Simulation summary

We ran HSE06 on r²SCAN+rVV10 geometries on the ferroelectric orthorhombic phase of ZrO<sub>2</sub> with 12.5% Ge on cation sites, the dopants in a cluster of adjacent sites (stress-free, Zr28Ge4O64 cell, lowest unconstrained path found for polarization reversal in 32 formula units) and found that its computed band gap (at the transition state) is 5.28 eV.